crystal, space group, case, method, result
Ni₃Cu₃InBi, Pm, +1% biaxial strain in the (001) plane, DFT (PBEsol), lattice constant a 4.946 Å; lattice constant b 4.263 Å; lattice constant c 5.235 Å; density 10.39 g/cm³; mean distance to the nearest neighbour 2.545 Å; shortest distance from In to its first shell of neighbours 2.614 Å
Ag₄BN₂Cl, P4/mmm, -, DFT (PBEsol), lattice constant a 4.401 Å; lattice constant c 6.399 Å; density 6.776 g/cm³; mean distance to the nearest neighbour 1.993 Å
MgB₂TiO₆, R3̄, -, DFT (PBEsol), lattice constant a 4.656 Å; lattice constant c 14.52 Å; density 3.469 g/cm³; mean distance to the nearest neighbour 1.515 Å
BaSr₂Cl₆, P6̄, -, r2SCAN meta-GGA, lattice constant a 7.887 Å; lattice constant c 4.461 Å; density 3.630 g/cm³; mean distance to the nearest neighbour 3.056 Å; shortest distance from Cl to its first shell of neighbours 2.947 Å; longest distance from Cl to its first shell of neighbours 3.677 Å